M05 gives orthorhombic magnesium gallium oxide (Pnma, #62) (+1.12% shear strain between [100] and [010]) a calculated smallest direct gap of 5.836 eV.

MACE-MPA-0 (machine-learned potential) gives Mg4BiSe2Cl (I4/mmm) a volume of 23.1 Å³/atom.

GGA-PBEsol predicts that trigonal GaAlN2 (P3m1, #156) (+2.4% uniaxial strain along [11-20], other dimensions held) has a hole mass (harmonic mean over directions) of 0.592 m_e, an energy relative to the unstrained cell of 7.066 meV/atom and a uniaxial stress, positive in tension of 8.653 GPa.

GGA-PBEsol predicts that orthorhombic Ni2CoRu (Imm2, #44) (+1.5% uniaxial strain along [001]) has a longest distance from Co to its first shell of neighbours of 2.572 Å and a mean transverse strain of -0.392 %.